First-principles data

amorphous InGaZnO4 (cooled at 3 K/ps), Zn atom (neighbours O at 1.96, 2.01, 2.07, 2.15 and 2.16 Å; nearest metal Ga at 2.71 Å; 2.9 Å from the defect) at interstitial H (charge +1; as a hydroxyl; nearest metals In at 2.6 Å, Zn at 2.6 Å, In at 2.6 Å, Ga at 2.7 Å and Zn at 2.9 Å) by r2SCAN ΔSCF (remark: not checked against measurements; a learned potential made the glass; includes a lasting rearrangement of the glass; without the cell's charged background, about 0.2 eV higher per unit of positive charge) → Zn 2p core-level shift (CLS) from the mean Zn binding energy in the pristine film -0.19 eV
a-SiO2 with an OH site density of 4.1 sites/nm², reaction [C2H3O2]* + Mo(NtBu)2(NMe2)2 → NMe2* + [C2H3O2]Mo(NtBu)2(NMe2) (Mo(NtBu)2(NMe2)2 = bis(tert-butylimido)bis(dimethylamido)molybdenum) at a full inhibitor layer of acetic acid (bound by AcOH + OH* → C2H3O2* + H2O; 3.4 per nm²), simulation cell cross-section 1.45 nm² by r2SCAN+rVV10 (remark: not checked against measurements; one patch of a glass that a learned potential made; the slab has a lower form) → final-state energy with products adsorbed, relative to reactants at infinite separation -0.85 eV, ΔE_rxn (separated reactants → separated products) 0.14 eV
hafnium oxide (space group P2_1/c), baddeleyite cell with a < b < c and monoclinic angle 100°, compressed in the [001] direction, free to deform laterally and in shear by RPBE (remark: past the first instability in r2SCAN) → compressive true stress σ_true at 25.5% compressive strain 66.7 GPa, compressive true stress σ_true at 26% compressive strain 65.2 GPa